Si4O5N2 on Si(001), Si dangling bond (backed by three Si, a centre of the Pb family) near the interface, 0.9 Å into the Si from interface 1, total charge -1, reaction: Si-H → bare Si + H in a nearby bond by r2SCAN (remark: one path at one site in one model; an end point may not be fully relaxed; more than one step, with one saddle converged; the same calculation in HSE06 missed its lab check) → energy of the transition state relative to the neutral passivated site alone and an electron at the conduction edge of Si 2.74 eV
O₂Si≡Si• centre near the SiO2/Si(110) interface, 1.4 Å into the amorphous SiO2 from interface 1, total charge -1, reaction: Si-H → bare Si + H in a nearby bond by HSE06 (remark: one path at one site in one model; the bonds that change differ from those named; this method missed its lab check) → energy of the transition state relative to the neutral passivated site alone and an electron at the conduction edge of Si 3.47 eV